Computed values

Au on Si's site next to C on Si's site in diamond cubic Si [Fd-3m] (charge -1, spin 1, about C3v symmetry, nucleus: Si with 4 Si at 2.36 to 2.37 Å, 5.97 Å from the atom with the most spin, mean of 6 alike) was studied in hybrid DFT (HSE06), where its spin density integrated over the atom's Voronoi cell equals 0.034 electrons, its s-orbital spin population in the atom's PAW sphere equals 0.003 electrons, its Np↑ − Np↓ in the atom's PAW sphere equals 0.013 electrons and its Nd↑ − Nd↓ in the atom's PAW sphere equals 0.001 electrons.